Crystal & System & Functional & Result \\
\hline
gaseous SiS⁺ & doublet, cation of: silicon monosulfide & ωB97X-D3(BJ) & zero-point energy 0.039 eV; harmonic wavenumber 628 cm-1 \\
gaseous WO2(OEt)2⁻ & doublet, anion of: diethoxodioxotungsten & ωB97X-D3(BJ) & zero-point energy 3.979 eV \\
gaseous Zr(MeCp)2Me⁺ & singlet, cation of: methylbis(methylcyclopentadienyl)zirconium & ωB97X-D3(BJ) & zero-point energy 7.101 eV \\
gaseous VCl⁺ & quartet, cation of: vanadium monochloride & ωB97X-D3(BJ) & zero-point energy 0.031 eV; harmonic wavenumber 503 cm-1 \\
gaseous InBr2I⁻ & doublet, anion of: dibromoiodoindium & ωB97X-D3(BJ) & zero-point energy 0.048 eV \\
gaseous MoBr2(CO)⁻ & quartet, anion of: dibromo(carbonyl)molybdenum & ωB97X-D3(BJ) & zero-point energy 0.241 eV; lowest harmonic wavenumber 52 cm-1; highest harmonic wavenumber 1910 cm-1 \\
gaseous Ni(CO)(PMe3)⁺ & doublet, cation of: carbonyl(trimethylphosphine)nickel & ωB97X-D3(BJ) & zero-point energy 3.362 eV \\
gaseous Ir(dmae)2⁺ & singlet, cation of: bis(2-dimethylaminoethoxo)iridium & ωB97X-D3(BJ) & zero-point energy 8.080 eV \\
gaseous SnH2(CF3)⁺ & singlet, cation of: dihydrido(trifluoromethyl)tin & ωB97X-D3(BJ) & zero-point energy 0.728 eV; lowest harmonic wavenumber 68 cm-1; highest harmonic wavenumber 2081 cm-1 \\
gaseous HfF4(thf) & name: tetrafluoro(tetrahydrofuran)hafnium & ωB97X-D3(BJ) & zero-point energy 3.482 eV \\
gaseous Co(NMe2)2⁻ & triplet, anion of: bis(dimethylamido)cobalt & ωB97X-D3(BJ) & zero-point energy 4.350 eV \\
gaseous WO2(OMe)2⁻ & doublet, anion of: dimethoxodioxotungsten & ωB97X-D3(BJ) & zero-point energy 2.410 eV \\